DFT results

amorphous InGaZnO4 with 6.9 OH/nm², reaction O-H* + O-Zr(NEtMe)3* → (O)2Zr(NEtMe)2* + HNEtMe (later ligand exchange; following O-H* + Zr(NEtMe)4 → O-Zr(NEtMe)3* + HNEtMe; the grafted Zr is bonded to one O and one OH of the surface), slab model with a 1.16 nm² lateral cell; HSE06-D3(BJ)//r²SCAN+rVV10 (remark: not checked against measurements; may be largely strain; one patch of a glass that a learned potential made; other bonds change too); reaction energy including product desorption: -0.11 eV; reaction energy to the adsorbed products, before desorption: -1.12 eV; desorption energy of the gas-phase product: 1.01 eV